Simulation summary

With transition-state theory on optB88-vdW//r2SCAN+rVV10, we obtain for the reaction [C2H5S]* + Ru(tmm)(CO)3 → [C2H5S]Ru(tmm)(CO)2* + CO (Ru(tmm)(CO)3 = tricarbonyl(trimethylenemethane)ruthenium) at a full inhibitor layer of ethanethiol (bound by EtSH → C2H5S* + ½ H2; 6.1 per nm²) on bare Cu(111) surface (1.48 nm² slab cell, gas phase at 10 Pa) (remark: not checked against measurements; an upper limit; from a constrained structure, not a true saddle; other bonds change too; the true top may be higher; with estimated vibrations) a Arrhenius activation energy of the reaction from the adsorbed state (250 °C) of 2.34 eV, a log10 of the rate constant of the reaction from the adsorbed state in s⁻¹ (250 °C) of -8.9 and a log10 of the reaction probability per collision (250 °C) of -23.6.

Calculations on the reaction HfCp(NMe2)3 → C11H22HfN3* + H* (by C-H scission; HfCp(NMe2)3 = (cyclopentadienyl)tris(dimethylamido)hafnium) at a full inhibitor layer of trimethoxy(phenyl)silane (bound by SiPh(OMe)3 → SiC9H13O3* + ½ H2; 1.3 per nm²), less one molecule per cell, on bare W(110) (1.48 nm² cell, gas at 10 Pa) with transition-state theory on rev-vdW-DF2//r2SCAN+rVV10 (remark: not checked against measurements; an unconfirmed saddle; with estimated vibrations) yield a Arrhenius activation energy of the reaction from the adsorbed state (250 °C) of 0.40 eV, a log10 of the rate constant of the reaction from the adsorbed state in s⁻¹ (250 °C) of 9.2 and a log10 of the reaction probability per collision (250 °C) of -0.6.

Calculations on the reaction Mo(C6H6)2 → C12H11Mo* + H* (by C-H scission) at a full inhibitor layer of aniline (bound by aniline → C6H6N* + ½ H2; 2.6 per nm²), less one molecule per cell, on bare Mo(110) surface (1.54 nm² slab cell, gas phase at 10 Pa) with transition-state theory on optB88-vdW//r2SCAN+rVV10 (remark: not checked against measurements; with estimated vibrations) yield a Arrhenius activation energy of the reaction from the adsorbed state (250 °C) of 0.26 eV, a log10 of the rate constant of the reaction from the adsorbed state in s⁻¹ (250 °C) of 10.5 and a log10 of the reverse rate constant in s⁻¹ (250 °C) of 3.8.

With transition-state theory on r2SCAN+rVV10, we obtain for the reaction O-H* + Hf(OtBu)4 → O-Hf(OtBu)3* + tBuOH (Hf(OtBu)4 = tetrakis(tert-butoxo)hafnium) at a full inhibitor layer of trimethoxy(propyl)silane (bound by Si(nPr)(OMe)3 + H* → SiC5H13O2* + CH4O; 2.8 per nm²) on amorphous SiO2 with 4.1 OH/nm² (1.45 nm² slab cell, gas phase at 10 Pa) (remark: not checked against measurements; from a constrained structure, not a true saddle; one patch of a glass that a learned potential made; the slab has a lower form; with estimated vibrations) a Arrhenius activation energy of the reaction from the adsorbed state (250 °C) of 4.56 eV, a log10 of the prefactor of the reaction from the adsorbed state in s⁻¹ (250 °C) of 8.7, a log10 of the rate constant of the reaction from the adsorbed state in s⁻¹ (250 °C) of -35.2 and a log10 of the reaction probability per collision (250 °C) of -48.6.

Calculations on the reaction O-H* + Hf(NMe2)4 → O-Hf(NMe2)3* + HNMe2 (Hf(NMe2)4 = tetrakis(dimethylamido)hafnium) at a full inhibitor layer of acetylacetone (enol) (bound by Hacac + OH* → C5H7O2* + H2O; 3.0 per nm²) on monoclinic ZrO2(-111), hydroxylated (4.5 bridging OH per nm²) (1.33 nm² slab cell, gas phase at 10 Pa) with transition-state theory on HSE06-D3(BJ)//r2SCAN+rVV10 (remark: not checked against measurements; a higher saddle may lie on the way; an unconfirmed saddle; with estimated vibrations) yield a Arrhenius activation energy of the reaction from the adsorbed state (250 °C) of 2.77 eV, a log10 of the rate constant of the reaction from the adsorbed state in s⁻¹ (250 °C) of -19.6 and a log10 of the reaction probability per collision (250 °C) of -34.4.

Calculations on the reaction HfCp(NMe2)3 → Hf(C5H5)(NMe2)2* + NMe2* (HfCp(NMe2)3 = (cyclopentadienyl)tris(dimethylamido)hafnium) at a full inhibitor layer of butanoic acid (bound by nPrCOOH → C4H7O2* + ½ H2; 6.3 per nm²) on bare Ru(0001) (1.57 nm² cell, gas at 10 Pa) with transition-state theory on rev-vdW-DF2//r2SCAN+rVV10 (remark: not checked against measurements; a surface atom is drawn up, over an unknown barrier; an inhibitor lifts off the surface, over an unknown barrier; from a constrained structure, not a true saddle; includes a rearrangement of the surface; its electronic state is in doubt; the inhibitors move aside, over an unknown barrier; with estimated vibrations) yield a Arrhenius activation energy of the reaction from the adsorbed state (250 °C) of 6.07 eV, a log10 of the rate constant of the reaction from the adsorbed state in s⁻¹ (250 °C) of -50.1 and a log10 of the reaction probability per collision (250 °C) of -65.1.

With transition-state theory on rev-vdW-DF2//r2SCAN+rVV10, we obtain for the reaction C3H9OSi* + H2O → C3H10OSi + OH* at a full inhibitor layer of hexamethyldisilazane (bound by SiMe3(NHSiMe3) + H* → SiC3H9* + SiC3H11N; 2.5 per nm²) on amorphous HfO2 with 6.7 OH per nm² (1.19 nm² cell, gas at 10 Pa) (remark: r2SCAN+rVV10 missed its lab check on layers' densities and losses; one patch of a glass that a learned potential made) a Arrhenius activation energy of the reaction from the adsorbed state (250 °C) of 0.88 eV, a log10 of the rate constant of the reaction from the adsorbed state in s⁻¹ (250 °C) of 3.9, a log10 of the reverse rate constant in s⁻¹ (250 °C) of 9.1, a Arrhenius activation energy of desorption of the gaseous product (250 °C) of 0.51 eV, a log10 of the rate constant of desorption of the gaseous product in s⁻¹ (250 °C) of 12.3 and a log10 of the reaction probability per collision (250 °C) of -5.4.

Calculations on the reaction O-H* + HfCl4 → O-HfCl3* + HCl at a full inhibitor layer of pyridine (bound by pyridine + H* → C5H6N*; 1.4 per nm²) on amorphous TiO2 with 4.1 OH/nm² (1.46 nm² slab cell, gas phase at 10 Pa) with transition-state theory on rev-vdW-DF2//r2SCAN+rVV10 (remark: not checked against measurements; from a constrained structure, not a true saddle; includes a rearrangement of the surface; one patch of a glass that a learned potential made; the reference layer relaxed to a lower form; with estimated vibrations) yield a Arrhenius activation energy of the reaction from the adsorbed state (250 °C) of 0.30 eV, a log10 of the rate constant of the reaction from the adsorbed state in s⁻¹ (250 °C) of 10.2 and a log10 of the reaction probability per collision (250 °C) of 0.0.